Computed values

K2CdGeO4 (I-4), Ga substituting for Ge, 1 in 4 by GGA-PBEsol → net spin moment of the cell 1 μB, largest spin moment on one atom 0.129 μB
CaInN (P4/nmm), neutral N vacancy, 24-atom cell by mBEEF → density of states within about 0.4 eV of the Fermi level 0.122 states/eV per atom
RuSn₃Pb₅ intermetallic (Amm2) by HSE06 hybrid DFT → theoretical band gap 0.00 eV
MnAgCuAl (F-43m) by r2SCAN meta-GGA → largest spin moment on one atom 3.762 μB
IrCo5Ni (I4mm), (100) surface, 3.8 Å film by r2SCAN meta-GGA → magnetic moment 1.61 μB per atom
PdCu5Zn6 (Cmmm), (010) surface, 17.2 Å film by SG4 → density of states within about 0.2 eV of the Fermi level 0.319 states/eV per atom
ScTiIr intermetallic (P-62m), (10-10) surface plane, 15.0 Å thick film by HSE06 hybrid DFT (remark: doubtful: it includes the strain energy of another functional's geometry) → surface energy 2.11 J/m²
Sr3SbO6 (R-3), Ta substituting for Sr (site 1 of 2), 1 in 12 by r²SCAN+D3(BJ)-ATM+SOC → density of states within about 0.4 eV of the Fermi level 0.426 states/eV per atom
K₃AuSn₄ intermetallic (Pmmn), Sb(Sn) center (site 2 of 2), 1/16 substitution by r²SCAN+rVV10 → substitution energy 0.02 eV
magnesium rhodium zinc oxide MgRh₃Zn₂O₈ (R-3m) by r2SCAN meta-GGA → lattice constant a 6.054 Å, lattice constant c 14.32 Å
Ba2Nb5O9 (P4/mmm), Ru substituting for Nb (5-fold site), 1 in 10 by r2SCAN meta-GGA → density of states within about 0.4 eV of the Fermi level 0.201 states/eV per atom
HfZr5P6 (C2/m) by r²SCAN+SOC → density of states within about 0.4 eV of the Fermi level 0.495 states/eV per atom
tantalum vanadium germanide TaVGe (Pnma) by GGA-PBEsol → density of states within about 0.4 eV of the Fermi level 0.472 states/eV per atom, shear modulus (Hill average) 107.1 GPa, Young's modulus (Hill average) 274.6 GPa, Poisson's ratio (Hill average) 0.282
Sr₂CaAg₂ intermetallic (P4/mbm), neutral Agᵢ center, 30-atom cell, chemical potentials of the pure elements by AM05 (remark: doubtful: it includes the strain energy of another functional's geometry) → formation energy 0.53 eV
USeTe (Pnma) by GGA-PBEsol → lattice constant a 7.716 Å, lattice constant b 4.163 Å, lattice constant c 9.149 Å
thallium zinc chloride TlZnCl₃ (C2/m), (001) surface plane, 9.7 Å thick film by HSE12 → theoretical smallest direct gap 5.654 eV
La₂Pt₃NiIn₂ intermetallic (P3m1), neutral v(In) center (next to 6 Pt), 32-atom cell, chemical potentials of the pure elements by r2SCAN meta-GGA → formation energy 1.99 eV
AuAl₇ intermetallic (Fm-3m), Ge(Al) center (next to 12 Al), 1/56 substitution by GGA-PBEsol → substitution energy 0.25 eV
PbZnTe2 (P3m1) by r²SCAN+D3(BJ) → formation energy -0.31 eV per atom
Ca₂Mg₂Cu intermetallic (R-3m), (11-20) surface plane, 7.8 Å thick film by GGA-PBEsol → work function 3.35 eV
calcium iridium indium germanide Ca₂Ir₄InGe₃ (P-4m2), As(Ge) center (4-fold site), x_As = 16.7% by r²SCAN-L → density of states within about 0.4 eV of the Fermi level 0.440 states/eV per atom
Ag4Cu (I4/m), (101) surface, 10.0 Å film by GGA-PBEsol → work function 4.15 eV
silver indium selenide AgInSe₂ (R-3m), C(Se) center, x_C = 3.85% by r2SCAN meta-GGA → mean distance from the doped site to its 6 nearest neighbours 2.394 Å, change in volume per atom -1.478 %
TiAuAl intermetallic (I4mm), (110) surface plane, 8.3 Å thick film by HSE06 hybrid DFT → density of states within about 0.2 eV of the Fermi level 0.588 states/eV per atom
Hf₃ZrC₂S₂ (P3m1), Nb(Zr) center, 1/4 substitution by r2SCAN meta-GGA → density of states within about 0.4 eV of the Fermi level 0.245 states/eV per atom
ZrCu₂Zn intermetallic (Fm-3m), (110) surface plane, 6.5 Å thick film by WC → work function 3.71 eV
AgSn5 (Cmmm), (010) surface, 7.3 Å film by r2SCAN meta-GGA (remark: doubtful) → density of states within about 0.2 eV of the Fermi level 0.610 states/eV per atom
PtNi2 (I41/amd) by r2SCAN meta-GGA → density of states within about 0.4 eV of the Fermi level 1.099 states/eV per atom, spin polarisation near the Fermi level -72.92 %, largest spin moment on one atom 0.950 μB
strontium ruthenium hydride Sr₂RuH₆ (Fm-3m) by WC → longitudinal speed of sound in a polycrystal 4.794 km/s, transverse speed of sound in a polycrystal 2.838 km/s, elastic Debye temperature 409.9 K
BSe (Fmm2), freestanding sheet, 1 ML by rVV10 → electron affinity 3.12 eV
tungsten molybdenum sulfide WMo₄S₁₀ (Cm), freestanding sheet, 2-layer by HSE12 (remark: doubtful) → electron affinity 4.19 eV
Sc₂PAs (11-20) surface (P6₃/mmc), 7.5 Å thick film by HSE06 hybrid DFT (remark: doubtful: this k-mesh is coarse for a metal) → electron affinity 4.06 eV